compound; symmetry; case; functional; remark; highest optical phonon frequency at Γ [cm-1]
HgCdSe₂; P-4m2, #115; at a pressure of 8 GPa; PBEsol; without LO-TO splitting; 227
SiGe₉; I-4m2, #119; -0.8% [110] uniaxial strain; r2SCAN; without LO-TO splitting; 400
BaB₂HfO₆; R-3, #148; -; r2SCAN; without LO-TO splitting; 1264
ZnPt₂ScCa; I-4m2, #119; -; SevenNet-0 (machine-learned potential); without LO-TO splitting; 227
D1a Ni₄W; -; -; r2SCAN; without LO-TO splitting; 271
HgCu₂GeS₂Te₂; Fmm2, #42; -; MACE-MPA-0 (machine-learned potential); without LO-TO splitting; 274
Na₂KP; Pmmn, #59; -; HSE06; without LO-TO splitting; 234
Cd2Zn3S2Te3; R3m; -; Stillinger-Weber (force field); without LO-TO splitting; 416
SnHgNa₂S₃Te; Cm, #8; with the lattice vectors of Ag₂HgSnS₃Te; PET-MAD-S 1.6 (machine-learned potential); without LO-TO splitting; 362
Zn₂HgCd₅S₈; P3m1, #156; -; Stillinger-Weber (force field); without LO-TO splitting; 443
ZnCu₂I₄; I-42m, #121; -; GFN1-xTB (tight binding); without LO-TO splitting; 188
MgCuZnCdSe4; I-4; at 2 GPa; r2SCAN; without LO-TO splitting; 296
HfTi₂C; P6₃/mmc, #194; -; PBEsol; without LO-TO splitting; 629
hexagonal close-packed aluminum; -; +3.6% [1-100]/[0001] shear strain; PBEsol; without LO-TO splitting; 322
ZnLiRbF₆; P312, #149; -; HISS; "doubtful: the run may have ended in a false, metastable or unconverged electronic or spin state; without LO-TO splitting"; 778
MgMoPd6; P4/mmm; -; PBEsol; without LO-TO splitting; 262
Pt₂Hf₃; P-3m1, #164; -; r2SCAN; without LO-TO splitting; 146
Cu₂Pt₃; R-3m, #166; at a pressure of 4 GPa; MEAM (force field); without LO-TO splitting; 183
LaAg2Al2; I4/mmm; -0.75% biaxial strain in the (110) plane; PBEsol; without LO-TO splitting; 351
Cu3BiS4; P-43m; -; LDA; without LO-TO splitting; 306
Zn₄SSe₃; P-43m, #215; at a pressure of 4 GPa; PBEsol; without LO-TO splitting; 316
L10 VIr; P4/mmm; -; r2SCAN; without LO-TO splitting; 244
CaAgCl3; P-31m; -; SevenNet-0 (machine-learned potential); "doubtful: it relaxed to a cell whose proportions differ from the given one's by over 8%; without LO-TO splitting"; 222
Zr₂N; P-3m1, #164; -; MACE-MPA-0 (machine-learned potential); without LO-TO splitting; 451